Computed values

At the r2SCAN level, Ba2Pt8Ge (barium platinum germanide) (#38) shows an absorption of a small sphere in water (400 to 700 nm) of 16 μm²/μm³ and an absorption of a small sphere in water (700 to 1350 nm) of 4.9 μm²/μm³.
According to r2SCAN, Ni5Rh2Zn intermetallic (#69) has an absorption of a small sphere in water (400 to 700 nm) of 13 μm²/μm³ and an absorption of a small sphere in water (700 to 1350 nm) of 2.9 μm²/μm³.
According to r2SCAN, Zr2Co3Si4 (Cmce) has an absorption of a small sphere in water (400 to 700 nm) of 13 μm²/μm³ and an absorption of a small sphere in water (700 to 1350 nm) of 5.4 μm²/μm³.
At the r2SCAN level, HfZrBiAs (hafnium zirconium bismuth arsenide) (#164) shows an absorption of a small sphere in water (400 to 700 nm) of 11 μm²/μm³ and an absorption of a small sphere in water (700 to 1350 nm) of 6.0 μm²/μm³.
According to r2SCAN, La2Rh5Cu2Sb (P4/mbm) has an absorption of a small sphere in water (400 to 700 nm) of 14 μm²/μm³ and an absorption of a small sphere in water (700 to 1350 nm) of 5.3 μm²/μm³.
At the r2SCAN level, SrMg2AuSn intermetallic (#107) shows an absorption of a small sphere in water (400 to 700 nm) of 18 μm²/μm³ and an absorption of a small sphere in water (700 to 1350 nm) of 6.7 μm²/μm³.
According to r2SCAN, Pd5CuZn4 (P4/mmm) has an absorption of a small sphere in water (400 to 700 nm) of 24 μm²/μm³ and an absorption of a small sphere in water (700 to 1350 nm) of 5.0 μm²/μm³.
According to r2SCAN, La2Pt3CuSn4 intermetallic (#115) has an absorption of a small sphere in water (400 to 700 nm) of 20 μm²/μm³ and an absorption of a small sphere in water (700 to 1350 nm) of 7.9 μm²/μm³.
According to r2SCAN, Sr2MgIn3Al4 intermetallic (#115) has an absorption of a small sphere in water (400 to 700 nm) of 9.9 μm²/μm³ and an absorption of a small sphere in water (700 to 1350 nm) of 4.8 μm²/μm³.
According to r2SCAN, BaPtZn2 intermetallic (#166) has an absorption of a small sphere in water (400 to 700 nm) of 26 μm²/μm³ and an absorption of a small sphere in water (700 to 1350 nm) of 5.9 μm²/μm³.
According to r²SCAN+rVV10, Y3SnSe2 (yttrium tin selenide) (#15) has an absorption of a small sphere in water (400 to 700 nm) of 16 μm²/μm³ and an absorption of a small sphere in water (700 to 1350 nm) of 12 μm²/μm³.
At the r²SCAN+rVV10 level, La2NiBi4 intermetallic (#115) shows an absorption of a small sphere in water (400 to 700 nm) of 19 μm²/μm³ and an absorption of a small sphere in water (700 to 1350 nm) of 5.9 μm²/μm³.